Calculated properties

Pb$_5$Se$_3$Te$_2$(1 0 0) (C2/m), 6.4 Å film by vdW-DF → E$_{vac}$ − E$_{VBM}$ 4.58 eV
CdCl2-type CoCl2 (R-3m), sheet, 1 layer by LAK → E$_{vac}$ − E$_{VBM}$ 7.02 eV